{"compound": "Ge-I", "system": "vacancy–phosphorus complex (V_Ge–P_Ge), at the measured lattice, charge 0, spin 1/2, about Cs symmetry, nucleus: Ge with 4 Ge at 2.44 to 2.49 Å, 5.86 Å from the atom with the most spin, mean of 2 alike", "method": "HSE06", "remark": "probably depends on the cell's size; sensitive to the k-mesh; rough, as it's sensitive to the k-mesh; the isotropic part lacks core polarization", "a_iso(⁷³Ge) [MHz]": -10.2, "⁷³Ge anisotropic hf coupling A_aniso (A∥ = A_iso + 2A_aniso) [MHz]": -2.24}